At the LDA on r2SCAN+rVV10 geometries level, an unsupported (100) nanosheet comprising 6 cationic layers of orthorhombic Pca21-Hf0.5Zr0.5O2 (polar axis c, Hf and Zr in alternate planes, 1×2 cell, bare, doped with 1 Y for Hf and 1 interstitial H per 51 Å² cell, dopants in the middle layers) (remark: not checked against measurements; the doped film is only metastable) shows an E_sol (bixbyite Y2O3 and H2O consumed, monoclinic HfO2 released) of -0.055 eV per Y.